Computed values

With r2SCAN+rVV10//rev-vdW-DF2, we obtain for Ru(tmm) adsorbed on Ru(0001) precovered with 11.8 O per nm² (1.02 nm² cell, tmm: trimethylenemethane) (remark: the same calculation in rev-vdW-DF2 missed its lab check on clean surfaces; it binds differently on the clean surface) a change in adsorption energy relative to the clean surface (positive = weaker binding) of 1.38 eV. With RPBE//rev-vdW-DF2, we obtain for Mo(CH2CHCH2)Cp(CO)2 adsorbed on Mo(110) precovered with 4.6 NH per nm² (1.75 nm² cell) (remark: the same calculation in rev-vdW-DF2 missed its lab check on clean surfaces; it may split as it lands) a change in adsorption energy relative to the clean surface (positive = weaker binding) of 0.58 eV.